First-principles data

## La$_{3}$Pd$_{2}$PtIn$_{3}$ [P$\bar{6}$2m]
r²SCAN results
remark: metallic, and in good metals electrons carry most of the heat
Pugh ratio (K/G): 3.64
longitudinal wave speed c$_{L}$: 3.59 km s⁻¹
shear sound velocity: 1.61 km s⁻¹
Debye-averaged speed of sound: 1.81 km s⁻¹
θ$_{D}$: 187 K
theoretical minimum κ$_{L}$: 0.45 W/(m·K)

## Mg3AgZn8 [P3m1]
r²SCAN results
plasma energy: 5.46 eV
RMS Fermi velocity: 8.75 ×10⁵ m/s
resistivity–mean free path product (ρλ): 15.4 ×10⁻¹⁶ Ω m²
minimum plasma energy ħω_p: 5.23 eV
max. plasma freq.: 5.90 eV
product of resistivity and electron mean free path along the most favourable axis: 13.5 ×10⁻¹⁶ Ω m²